At the RPBE level, KCuSn3 (I4mm) (remark: +3.80 eV on another face) shows an adsorption energy of atomic carbon at the GGA-RPBE level of 4.07 eV.
At the RPBE level, the (210) face of NbTiAs (Pnma) shows an adsorption energy of atomic carbon at the GGA-RPBE level of 1.69 eV.
According to RPBE, the (0001) face of Ni2CoSc4 (R-3m) has an adsorption energy of atomic carbon at the GGA-RPBE level of 1.78 eV.
According to RPBE, the (110) surface of β-WB (Cmcm) (slab: large) has an adsorption energy of atomic carbon at the GGA-RPBE level of 1.23 eV, an adsorption energy of atomic oxygen at the GGA-RPBE level of -1.54 eV and a RPBE adsorption energy difference E_ads(C) − E_ads(O) of 2.77 eV.
According to RPBE, the (010) face of Al2Fe3Si3 (P-1) has an adsorption energy of atomic carbon at the GGA-RPBE level of 2.17 eV.
At the RPBE level, the (211) face of Sn2Cd4Sr (P4_2/mnm) (remark: relaxed again to a volume 9% larger than its try's) shows an adsorption energy of atomic carbon at the GGA-RPBE level of 3.86 eV.
At the RPBE level, the (111) face of Pd7Fe (Fm-3m) shows an adsorption energy of atomic carbon at the GGA-RPBE level of 2.53 eV.
At the RPBE level, the (001) face of TlPt5P (P4/mmm) (slab: large) shows an adsorption energy of atomic carbon at the GGA-RPBE level of 1.95 eV, an adsorption energy of atomic oxygen at the GGA-RPBE level of 2.00 eV and a RPBE adsorption energy difference E_ads(C) − E_ads(O) of -0.049 eV.